| Compound | Space group | System | Method | Distance from He to its nearest atom (in the bulk) [Å] | Löwdin charge of He (in the bulk) [e] |
|---|---|---|---|---|---|
| cubic Ir | Fm-3m | interstitial helium atom at the 1/2⟨110⟩ edge dislocation, Burgers vector 1/2⟨110⟩, line along ⟨112⟩, glide plane (111), one defect per 9.4 Å of line | GGA-PBEsol | 1.73 | 0.21 |